compound; case; functional; remark; ΔE‡ (relative to the separated gas molecule and glass) [eV]; reaction barrier measured from the molecule's most stable state beside the bond [eV]
a-ZrO₂; reaction Zr-O + CH3OH → Zr-OCH3 + H-O of one molecule with one Zr-O bond, single reaction site picked for a low TS: breaking bond 2.02 Å, first shell of attacked Zr 6 O, first shell of leaving O 3 Zr, angles to the bond at leaving atom 130° and 132°; r²SCAN+rVV10; "barely checked against measurements; a learned potential made the glass; other bonds change too; probably about 0.2 eV too low, to judge by coupled cluster on molecules; the search is unsure in glasses with a metal; the attacked bond doesn't fully break"; 1.01; 0.74
a-SiOC (9 at.% C, H-free, Si₄₂C₁₀O₆₄ supercell); reaction Si-O + HBr → Si-Br + H-O of one molecule with one Si-O bond, attack on Si bonded to 4 O, cleaving one typical 1.63 Å bond to O that bridges 2 Si at 134°; r²SCAN on r²SCAN+rVV10 geometries; "barely checked against measurements; the glass is a bond-switching model; probably about 0.2 eV too low, to judge by coupled cluster on molecules; the attacked bond doesn't fully break"; 2.27; 2.33
porous organosilica glass (SiCOH) with Me/Si = 2/3 (simulation cell: Si₂₇C₁₈O₄₅H₅₄); reaction Si-O + CH3OH → Si-OCH3 + H-O of one molecule with one Si-O bond, attack on Si bonded to 4 O, cleaving one typical 1.61 Å bond to O that bridges 2 Si at 143°; PBE0-D3(BJ) on r²SCAN+rVV10 geometries; "barely checked against measurements; the glass is a bond-switching model; probably about 0.2 eV too low, to judge by coupled cluster on molecules; the highest of 2 saddles"; 1.33; 1.81
Si₄₆N₃₂C₂₆H₂₈ model of a-SiCN:H at 21 at% H; reaction Si-H + HCl → Si-Cl + H2 of one molecule with one Si-H bond, at one 1.49 Å bond picked for a low transition state and for a low product, with the attacked Si bonded to 1 H, 2 N and 1 C, and the leaving H to 1 Si; PBE0-D3(BJ) on r²SCAN+rVV10 geometries; "barely checked against measurements; the glass is a bond-switching model; this glass's gap and easiest reactions may be those of defects; probably about 0.2 eV too low, to judge by coupled cluster on molecules"; 0.79; 1.09